First-principles data

C_O with added H near the a-SiO₂/a-InGaZnO₄ interface, 2.5 Å into the amorphous InGaZnO4 from interface 2
functional: r2SCAN
remark: one site in one model; one charge is only metastable; the passivant doesn't stay bonded at the defect; includes a wider rearrangement of the stack; an unsure charge correction; its depth differs with its charge; the same calculation in HSE06 missed its lab check
(+5/+4) charge transition level above the a-InGaZnO₄ VBM: 2.54 eV